Simulation summary

Task: estimate the LAK ΔSCF on r2SCAN geometries result for a Ga atom (with a share of the trapped electrons; neighbours O at 1.88, 1.88 and 1.95 Å; nearest metal Ga at 2.50 Å; 1.79 Å from the defect) at an O vacancy with one H 2.3 Å away (charge -1; as H on metal; the missing O was bonded to 2 Ga and 1 Zn; the metals nearest to the vacant site are Ga at 1.6 Å, Ga at 1.8 Å, Zn at 2.5 Å, Zn at 2.9 Å and Zn at 3.3 Å) in amorphous Ga-Zn oxide (Ga:Zn = 1:5) (remark: not checked against measurements; a learned potential made the glass; metals trap two of the electrons, and in HSE06 such forms are almost never as stable as charge +1; without the cell's charged background, about 0.2 eV higher per unit of positive charge).
Answer: Ga 2p core-level binding energy shift relative to the Ga average in the defect-free film -0.38 eV

Q: What does HSE give for the Cl_O defect in tetragonal rutile stannic oxide (charge +1) (remark: its small supercell probably lowers the symmetry; rough, as an atom is too loosely held to be harmonic)?
A: The Cl–Sn stretching force constant for the nearest Sn among the neighbors of Cl and of its initial site is 9.2 eV/Å², the k_stretch(Cl–Sn) for the 2nd–3rd nearest Sn neighbouring Cl or its starting site is 8.0 eV/Å² and the Cl–O stretching force constant for the nearest O among the neighbors of Cl and of its initial site is 4.3 eV/Å².

Q: What does r2SCAN molecular dynamics give for the recoil ejection of Hf from the surface of amorphous HfO2 with 6.7 OH per nm² (kick along the outward normal to the Hf atom, which has 7 Hf-O bonds to the surface and lies 4.27 Å below the highest atom, 1.19 nm² cell at 0 K, one trajectory after a recoil of 27.55 eV, the departing fragment being the kicked atoms with any ligands that hung on them, less any that have broken away) (remark: a learned potential made the glass)?
A: The restoring force acting on the outgoing fragment, t = 221.8 fs is 0.97 eV/Å and the restoring force acting on the outgoing fragment, t = 248.8 fs is 2.30 eV/Å.

Task: estimate the LAK on r2SCAN geometries result for Si-doped cubic BN (F-43m) with 6.25% of the B sites substituted (5.3×10²¹ cm⁻³) (periodic array of neutral dopants, at the undoped r2SCAN lattice, no spin-orbit coupling) (remark: the same calculation in HSE06 missed its lab check).
Answer: theoretical dopant-induced band-gap change ΔEg between host-derived band edges -0.387 eV

Q: What does transition-state theory on ωB97M-V//r2SCAN+rVV10 give for the reaction S-H* + ZnEt2 → S-ZnEt* + C2H6 (first ligand exchange) on Ge(100)-(2×1) with SH-Ge-Ge-H dimers, all oriented the same way along the row (1.28 nm² cell) (remark: r2SCAN+rVV10 missed its lab check on barriers)?
A: The log10 k (s⁻¹) for barrier crossing from the adsorbed state, 100 °C is 1.8, the log10 k (s⁻¹) for barrier crossing from the adsorbed state, 200 °C is 4.0, the log10 k (s⁻¹) for barrier crossing from the adsorbed state, 300 °C is 5.5 and the log10 k (s⁻¹) for barrier crossing from the adsorbed state, 400 °C is 6.5.

Q: What does binary-encounter-Bethe (BEB) theory on G0W0 levels//ωB97X-D3(BJ) give for gaseous BiPh3 (name: triphenylbismuth) (remark: this method missed its lab check)?
A: The peak total electron-impact ionisation cross-section is 48.3 Å².

Q: What does r²SCAN give for an O atom (bonded to 3 Ga; 2.71 Å from the defect) at an O vacancy (charge 0; the missing O was bonded to 2 In and 2 Ga; nearest metals In at 1.8 Å, Ga at 2.1 Å, Ga at 2.1 Å, In at 2.6 Å and Ga at 3.3 Å) in a-In-Ga-O (cation ratio In:Ga = 1:2) (remark: not checked against measurements; a learned potential made the glass; with the core hole its sign may differ)?
A: The initial-state ΔBE(O 1s) vs. the O mean in the defect-free film is 0.47 eV and the initial-state O 1s core-level shift (CLS) from the same atom's binding energy in the pristine structure is 0.28 eV.

Task: estimate the rev-vdW-DF2//r2SCAN+rVV10 result for the reaction OH(surface) + 1/2 Br2(g) → Br(surface) + 1/2 O2(g) + 1/2 H2(g) on GaN(10-10) terminated by one OH per top Ga and one H per top N, after OH→Br substitution of 6.1 per nm² (0.99 nm² cell) (remark: not checked against measurements).
Answer: mean differential reaction energy over the range from zero to this coverage 1.60 eV

Task: estimate the HSE06 on r2SCAN geometries result for a hydroxyl's H at interstitial H (charge -1; with two electrons trapped on metals) in a-In-Ga-O (cation ratio In:Ga = 1:5) (remark: such values missed their lab check, which had only other elements; a learned potential made the glass; some sites may ionize in a larger cell; some sites aren't minima in HSE06; most sites include a lasting rearrangement of the glass; most sites are probably less stable than at charge +1).
Answer: absolute ²H quadrupole coupling constant C_Q, averaged over the 12 sites where the attached O is coordinated by 1 In and 1 Ga 0.246 MHz and absolute ²H quadrupole coupling constant C_Q, averaged over the 3 sites where the attached O is coordinated by 1 In and 2 Ga 0.284 MHz

Q: What does RPBE on rescaled r2SCAN geometries give for argon diffusing interstitially in AlN2Ti (space group I4_1/amd) (at rest Ar takes a site of N and pushes that atom out) (remark: not checked against measurements; the small cell strains the interstitial, raising its energy; the small cell strains the saddle, raising its energy)?
A: The classical energy barrier to three-dimensional migration (no ZPE) is 2.34 eV and the 3D diffusion barrier with r2SCAN zero-point correction is 2.33 eV.

Task: estimate the PBEsol ΔSCF on HSE06 geometries result for a Si atom (bonded to 2 O at 1.61 to 1.62 Å and 2 Si at 2.31 to 2.35 Å; bonded to the added O; 0.9 Å into the Si from the interface) at interstitial O (charge 0; 0.3 Å into the Si from the interface) in a stack of SiO2/Si(110) (remark: atoms' shifts narrowly missed their lab check; one small model of the interface; the frozen core made Si's shifts 12% too large in test molecules).
Answer: Si 2p CLS vs. the average BE inside defect-free Si 1.31 eV, Si 2p binding energy shift due to initial-state effects, relative to the line averaged over the silicon interior before the defect is introduced 0.55 eV and Si 2p final-state shift, referenced to the mean peak position in the interior of the pristine Si 0.76 eV

Task: estimate the RPBE result for interstitial O next to a vacancy of Al in Al3Nb (space group I4/mmm) (vacancy on the 2b Al site, D022 structure) (remark: not checked against measurements).
Answer: relative formation energy of O (most stable site = 0) under extreme Al-rich conditions, at which a native defect forms at no energy cost 3.55 eV, relative formation energy of O (most stable site = 0) under extreme Nb-rich conditions, at which a native defect forms at no energy cost 0.75 eV and formation energy above that of the most favorable O site, for chemical potentials at the middle of their allowed range 1.64 eV